DFT (r2SCAN) predicts that MgZn4 in Cmcm has a real part of the dielectric function at 633 nm of -35 and an optical dielectric constant (imaginary part, 633 nm) of 28.
DFT (r2SCAN) predicts that orthorhombic Y2Rh4Sn3 in Cmce has a real part of the dielectric function at 633 nm of -0.21 and an optical dielectric constant (imaginary part, 633 nm) of 19.
DFT (r2SCAN) predicts that rhombohedral La4MgAgZn2 in R-3m has a real part of the dielectric function at 633 nm of -5.1 and an optical dielectric constant (imaginary part, 633 nm) of 20.
DFT (r2SCAN) predicts that hexagonal Ca2CuBe2P3 in P63/mmc has a real part of the dielectric function at 633 nm of 16 and an optical dielectric constant (imaginary part, 633 nm) of 1.1.
DFT (r2SCAN) predicts that cubic BaCuAl in P213 has a real part of the dielectric function at 633 nm of -5.9 and an optical dielectric constant (imaginary part, 633 nm) of 20.
DFT (r2SCAN) predicts that Ba2Au3Sb in Fmmm has a real part of the dielectric function at 633 nm of -1.1 and an optical dielectric constant (imaginary part, 633 nm) of 13.
DFT (r2SCAN) gives V2CrNi in P4/mmm a real part of the dielectric function at 633 nm of 8.2 and an optical dielectric constant (imaginary part, 633 nm) of 26.
DFT (r2SCAN) predicts that tetragonal Cu2PdGeS4 in I-42m has a real part of the dielectric function at 633 nm of 3.9 and an optical dielectric constant (imaginary part, 633 nm) of 2.5.
DFT (r2SCAN) predicts that cubic MnNiAs in F-43m has a real part of the dielectric function at 633 nm of 7.6 and an optical dielectric constant (imaginary part, 633 nm) of 11.
DFT (r2SCAN) predicts that monoclinic La3Zn4Sn2 in C2/m has a real part of the dielectric function at 633 nm of 2.4 and an optical dielectric constant (imaginary part, 633 nm) of 19.
r2SCAN+rVV10 gives monoclinic La6Sb3As2P in C2/m a real part of the dielectric function at 633 nm of 7.5 and an optical dielectric constant (imaginary part, 633 nm) of 8.3.
DFT (r2SCAN) predicts that orthorhombic WMoNiRu in Pmmm has a real part of the dielectric function at 633 nm of -1.6 and an optical dielectric constant (imaginary part, 633 nm) of 36.
DFT (r2SCAN) predicts that tetragonal LaAu8Ga4 in I4/mmm has a real part of the dielectric function at 633 nm of -18 and an optical dielectric constant (imaginary part, 633 nm) of 18.
r2SCAN+rVV10 gives monoclinic AuSnTe4 in P2/m a real part of the dielectric function at 633 nm of 4.1 and an optical dielectric constant (imaginary part, 633 nm) of 14.
DFT (r2SCAN) gives rhombohedral Ca3Zn8In in R3m a real part of the dielectric function at 633 nm of -26 and an optical dielectric constant (imaginary part, 633 nm) of 25.
DFT (r2SCAN) predicts that orthorhombic BaCaPt2Sn4 in Amm2 has a real part of the dielectric function at 633 nm of 3.0 and an optical dielectric constant (imaginary part, 633 nm) of 15.
DFT (r2SCAN) gives cubic CaAcZn2 in Fm-3m a real part of the dielectric function at 633 nm of -3.3 and an optical dielectric constant (imaginary part, 633 nm) of 21.
DFT (r2SCAN) predicts that orthorhombic CaAgSn2 in Cmcm has a real part of the dielectric function at 633 nm of 2.7 and an optical dielectric constant (imaginary part, 633 nm) of 15.
DFT (r2SCAN) predicts that monoclinic Ca2HfZrAs4 in P2/m has a real part of the dielectric function at 633 nm of 2.7 and an optical dielectric constant (imaginary part, 633 nm) of 16.
DFT (r2SCAN) gives cubic ScCuAuZn in F-43m a real part of the dielectric function at 633 nm of -9.9 and an optical dielectric constant (imaginary part, 633 nm) of 6.7.
r2SCAN+rVV10 predicts that rhombohedral Y8SiTe4Se3 in R-3m has a real part of the dielectric function at 633 nm of 1.1 and an optical dielectric constant (imaginary part, 633 nm) of 6.5.
DFT (r2SCAN) gives hexagonal BaPd3Ga2 in P6/mmm a real part of the dielectric function at 633 nm of -8.4 and an optical dielectric constant (imaginary part, 633 nm) of 13.
DFT (r2SCAN) gives monoclinic Ni3Cu2Ga2 in C2/m a real part of the dielectric function at 633 nm of -8.3 and an optical dielectric constant (imaginary part, 633 nm) of 15.
DFT (r2SCAN) gives CrMn2Co in Fm-3m a real part of the dielectric function at 633 nm of 17 and an optical dielectric constant (imaginary part, 633 nm) of 28.
DFT (r2SCAN) predicts that tetragonal Ti5NbRu4 in P4/mmm has a real part of the dielectric function at 633 nm of 17 and an optical dielectric constant (imaginary part, 633 nm) of 35.
DFT (r2SCAN) gives orthorhombic Mg6ZnSn in Amm2 a real part of the dielectric function at 633 nm of -34 and an optical dielectric constant (imaginary part, 633 nm) of 20.
DFT (r2SCAN) gives hexagonal ScPtSi in P-6m2 a real part of the dielectric function at 633 nm of 3.0 and an optical dielectric constant (imaginary part, 633 nm) of 12.
DFT (r2SCAN) gives Sc3Rh3GeAs2 in P-62m a real part of the dielectric function at 633 nm of 7.5 and an optical dielectric constant (imaginary part, 633 nm) of 14.
DFT (r2SCAN) gives TiNb3Al4 in Pmn21 a real part of the dielectric function at 633 nm of 5.1 and an optical dielectric constant (imaginary part, 633 nm) of 25.
DFT (r2SCAN) predicts that Ba2ZnRuO6 in Fm-3m has a real part of the dielectric function at 633 nm of 8.2 and an optical dielectric constant (imaginary part, 633 nm) of 8.6.
DFT (r2SCAN) gives orthorhombic Y2Rh2Sb in Immm a real part of the dielectric function at 633 nm of 8.1 and an optical dielectric constant (imaginary part, 633 nm) of 14.
DFT (r2SCAN) gives tetragonal VNi6Zn in P4/mmm a real part of the dielectric function at 633 nm of -16 and an optical dielectric constant (imaginary part, 633 nm) of 38.